First-principles data

When Ti3Ag5 in Amm2, no. 38 is calculated with PBEsol+SOC (remark: doubtful: it includes the strain energy of another functional's geometry), the energy of mixing from Ti and Ag in the P63/mmc structure is 76.66 meV/atom.